{"formula": "TaSe3", "sg": "P21/m", "case": "Pd substituting for Ta (site 2 of 2), 1 in 8", "xc": "r2SCAN+rVV10", "cell parameter a [Å]": 9.914, "unit cell dimension b [Å]": 3.498, "cell parameter along the c axis [Å]": 10.53, "average distance from the impurity site to the 8 nearest atoms [Å]": 2.781, "change in average atomic volume [%]": 0.351}
{"formula": "ordered PbS0.75Se0.25", "sg": "Pmmm", "xc": "r2SCAN+rVV10", "cell parameter a [Å]": 4.232, "unit cell dimension b [Å]": 6.011, "cell parameter along the c axis [Å]": 8.467}